DFT results

formula  case  method  shortest bond from adsorbate C to surface Mo [Å]
Cr(CO)6 adsorbed on bare Mo(110)  coverage 0.89 per nm², intact  rev-vdW-DF2  2.14